Calculated properties

compound & symmetry & system & method & remark & result \\
\hline
GaAs & F-43m & O on As's site at the perfect screw dislocation, Burgers vector 1/2⟨110⟩, line along ⟨110⟩, core structure: glide set, reconstructed with a double period, one defect per 16.0 Å of line & HSE06 on r²SCAN geometries & the same calculation in r2SCAN missed its lab check in Si & binding energy to the dislocation (positive = attractive) at a Fermi level 0.17 eV above the VBM 1.54 eV; binding energy to the dislocation (positive = attractive) at a Fermi level 1.16 eV above the VBM 2.46 eV \\
wurtzite AlN & P63mc & Ti on Al's site next to Zr on Al's site, charge +1, spin 1/2, about Cs symmetry, nucleus: Zr with 5 N at 2.03 to 2.87 Å, part of the defect, 3.12 Å from the atom with the most spin & DD-PBE0 on HSE06 geometries & not checked against measurements & quadrupole interaction constant eQV_zz/h for zirconium-91 -21.2 MHz \\
a-InGaZnO4 (6.9 OH/nm²) & - & reaction O-H* + SnCl4 → O-SnCl3* + HCl (first ligand exchange), 1.16 nm² supercell & r²SCAN+rVV10 & one patch of a glass that a learned potential made; other bonds change too & ZPE(separated products) − ZPE(separated reactants) -0.12 eV \\
Zn2SnO4 (P4122) with Ge on 3.12% of the Zn sites (7.7×10²⁰ cm⁻³) & - & periodic array of neutral dopants, site beside 6 O, at the undoped r2SCAN lattice, site symmetry 2 & r2SCAN meta-GGA & not checked against measurements; another form is close in energy, and other methods may prefer it & lattice strain parallel to c on releasing the cell constraint 0.293 %; lattice strain ε⊥c for an unconstrained cell 0.171 %; linear lattice dilation per unit dopant density 2.75 Å^3; computed strain-only band gap change ΔEg on doping -0.029 eV \\
bare Mo(110) & - & band of the wag of NH2 bonded to two Mo (mixed with the twist of NH2 bonded to two Mo; the higher in wavenumber of 2 such; one mode per cell) at the reacting site after the step N2H4 → NH2* + NH2* (N2H4 dissociates at its N-N bond), 1.1 nm² cell & DFT (PBEsol) & not checked against measurements; the product may have lower forms & surface-normal component of the infrared intensity per cell 0.2 km/mol \\
tetragonal AlInP2 & P-4m2 & B_In defect, each chemical potential set to the energy per atom of the pure element & HSE06 hybrid DFT & not checked against measurements & formation energy (EF = Eg/2) 1.49 eV; thermodynamically stable charge state at EF = E_VBM + Eg/2 0.00 e; formation energy at the VBM for charge state 0 1.49 eV \\
diamond cubic Si & - & Zn_Si–Cr_i complex, charge 0, spin 2, about Cs symmetry, nucleus: Si with 4 Si at 2.33 to 2.42 Å and 1 Cr at 2.54 Å, 2.54 Å from the atom with the most spin, mean of 2 alike & DD-PBE0 on HSE06 geometries & - & atomic spin population (Voronoi partitioning) 0.080 electrons \\
(001)-oriented polar orthorhombic HfO2 (space group Pca2_1) between short-circuited nitrogen-terminated HfN(111) electrodes & - & 8 cation monolayers, rocksalt HfN epitaxially strained to the ferroelectric, atomically sharp interfaces, monodomain, P referenced to the Fm-3m fluorite phase & TASK on r²SCAN+rVV10 geometries & not checked against measurements; the electrode is strained by up to 5.8%; an electrode reconstructed & out-of-plane electric field in the film (negative when opposite to the polarization) 1.4 MV/cm \\
clean InN(0001)-(2×2) with In adatoms & - & reaction GeH4(g) → GeH3* + H* (dissociative adsorption; GeH3 goes to the In rest atom and H to the In adatom) at an adatom and the nearest rest atom (bare In and bare In), 1.30 nm² surface cell & r²SCAN+rVV10 & - & ΔE_ZPE of the TS with respect to the separated reactants -0.10 eV \\
Mo at the Σ7 (321)[-111] symmetric tilt grain boundary in fcc Rh & - & substituting for Rh, 1.23 solute atoms per nm² & PBEsol + Landauer transport & the same calculation in r2SCAN missed its lab check on pure metals' clean boundaries; the solute hardly binds there; the solute's site lies off the boundary plane; may not be converged & segregation-induced change in GB specific resistance 0.047 fΩ m²; RA 0.554 fΩ m²; mean electron reflectivity 56.0 %; Landauer G/A 1.011 ×10¹⁵ S/m² \\
amorphous indium gallium zinc oxide with an atomic ratio of In:Ga:Zn = 5:1:6 & - & random O atom, pristine structure & r²SCAN with half a core hole & such values missed their lab check; a learned potential made the glass & site-averaged oxygen K-edge X-ray absorption onset for the 10 atoms bound to 3 indium and 1 zinc (taken at 0.25 Mb after 1 eV broadening and calibration to the experimental peak of ZnO) 531.41 eV; O K-edge XAS onset energy averaged over the 3 sites coordinated by 4 In (at a cross section of 0.25 Mb, broadened by 1 eV, aligned to the experimental ZnO peak) 531.28 eV; mean O K-edge absorption onset over the 5 sites bonded to 1 In, 1 Ga and 2 Zn (cross-section threshold 0.25 Mb, 1 eV broadening, calibrated to the measured ZnO peak) 532.13 eV; site-averaged oxygen K-edge X-ray absorption onset for the 3 atoms bound to 1 indium and 2 zinc (taken at 0.25 Mb after 1 eV broadening and calibration to the experimental peak of ZnO) 531.37 eV; site-averaged oxygen K-edge X-ray absorption onset for the 7 atoms bound to 1 indium and 3 zinc (taken at 0.25 Mb after 1 eV broadening and calibration to the experimental peak of ZnO) 531.66 eV; O K-edge XAS onset energy averaged over the 3 sites coordinated by 4 Zn (at a cross section of 0.25 Mb, broadened by 1 eV, aligned to the experimental ZnO peak) 532.05 eV \\
amorphous GaZnO_x (Ga/Zn = 1/5) & - & Zn atom (bonded to 4 O; 3.42 Å from the defect) at an O vacancy (charge +2; the missing O was bonded to 4 Zn; nearest metals Zn at 2.1 Å, Zn at 2.6 Å, Zn at 2.7 Å, Zn at 2.8 Å and Zn at 3.4 Å) & r2SCAN meta-GGA & such values missed their lab check; a learned potential made the glass; the sign means little, as η is near 1 & ⁶⁷Zn quadrupole coupling C_Q (eQV_zz/h) 19.3 MHz; quadrupolar asymmetry parameter ηQ 0.90 \\